Computed values

formula, space group, case, theory, remark, result
(100)-oriented CaCo₂B₂N surface, I4/mmm, film 6.9 angstroms in thickness, PBEsol, -, average DOS within approximately ±0.2 eV of the Fermi level 0.607 states/eV per atom; largest local magnetic moment (spin contribution) 0.229 μB
(100)-oriented ordered In₀.₂₅Ga₀.₇₅ surface, I4/mmm, film 4.1 angstroms in thickness, HSE06, doubtful, average DOS within approximately ±0.2 eV of the Fermi level 0.343 states/eV per atom